DFT results

Sr5Ga6O14 (P21/c, No. 14); r2SCAN meta-GGA; band gap pressure coefficient: 41.7 meV/GPa; computed volumetric deformation potential of the energy gap: -3.94 eV; computed rate of change of the minimum vertical gap with the natural logarithm of volume: -3.97 eV; bulk modulus under hydrostatic loading: 94.5 GPa
Na3CaEu2BiSb2 (Amm2, No. 38); r2SCAN+rVV10; number of 5d electrons per europium atom in filled states: 1.4; number of 4f electrons per europium atom in filled states: 7.0; occupied Eu 4f band center relative to the valence band maximum: -0.21 eV; number of 6s electrons per bismuth atom in filled states: 1.7; occupied Bi 6s band center relative to the valence band maximum: -10.74 eV; number of 6p electrons per bismuth atom in filled states: 4.5
Y5BTe2 (Pbam, No. 55); r2SCAN+rVV10; magnetization: 0.052 T; P(EF): -5 %
Zr4Cu3Au (Pmm2, No. 25); r2SCAN meta-GGA; total spin moment M_spin with spin–orbit coupling (SOC): 0.28 μB per formula unit
Ni3Zn (I4/mmm, No. 139); r2SCAN meta-GGA; imaginary part of the interband dielectric function at 0.5 eV: 48; imaginary part of the interband dielectric function at 0.75 eV: 49; imaginary part of the interband dielectric function at 1 eV: 44; imaginary part of the interband dielectric function at 1.25 eV: 45; imaginary part of the interband dielectric function at 1.5 eV: 34; imaginary part of the interband dielectric function at 2 eV: 20
Sr2Pd3GaSn4 (P-4m2, No. 115); r2SCAN meta-GGA; DOS at EF: 0.39 per eV per atom
GdDyCu2O4 (P-3m1, No. 164); r2SCAN meta-GGA (remark: 4f levels left out); energy above the hull (EAH): 25 meV atom⁻¹; mass per unit volume: 6.78 g/cm3; net magnetic moment excluding Dy 4f moments: 0.00 μB per formula unit
ScPt2Zn3 (P6/mmm); r2SCAN meta-GGA; Drude plasma energy ħΩ_p: 6.21 eV; RMS Fermi velocity: 6.74 ×10⁵ m/s; resistivity–mean free path product (ρλ): 9.64 ×10⁻¹⁶ Ω m²; minimum unscreened plasma frequency: 5.08 eV; plasma frequency along the direction where it is highest: 8.02 eV; best-axis ρλ: 6.61 ×10⁻¹⁶ Ω m²